Computed values

Within r2SCAN, CoNiIr intermetallic (C2/m) is found to have a mean Bader basin volume (Co) of 10.0 Å³, a mean Bader basin volume (Ni) of 10.3 Å³ and a mean Bader basin volume (Ir) of 16.1 Å³.
the scandium aluminum tungsten oxide ScAlWO6 (P-31c) was studied in r2SCAN shifted to the HSE06 gap, where its refractive index at long wavelengths equals 2.15, its electronic permittivity equals 4.62, its refractive index at 589 nm equals 2.22, its birefringence at long wavelengths equals 0.059, its birefringence at 589 nm equals 0.057 and its Abbe number equals 23.
Ge(TeO3)2 (P21/c) was studied in r2SCAN, where its bulk modulus equals 39 GPa.
Within r2SCAN, V2AuGa intermetallic (P4/mmm) is found to have a reflectance (450 nm) of 54 %, a reflectance (550 nm) of 49 %, a reflectance (633 nm) of 46 % and a reflectance (650 nm) of 46 %.
Within r2SCAN+rVV10, C8H6F8N4O8 (P21/c) is found to have a calculated least direct gap of 4.26 eV.
Within r2SCAN, Ti3Ru4Al intermetallic (I4/mmm) is found to have a permittivity at 633 nm (ε1) of 26 and a permittivity at 633 nm (ε2) of 31.
Within r2SCAN, the strontium copper aluminum silicide SrCuAl2Si (I4mm) is found to have a states at the Fermi level of 0.24 per eV per atom.
Within r2SCAN, the nickel tin sulfide Ni3SnS4 (C2) is found to have a states at the Fermi level per eV per atom of its element (Ni 3d) of 0.34, a states at the Fermi level per eV per atom of its element (Sn 5s) of 0.013, a states at the Fermi level per eV per atom of its element (Sn 5p) of 0.032 and a states at the Fermi level per eV per atom of its element (S 3p) of 0.082.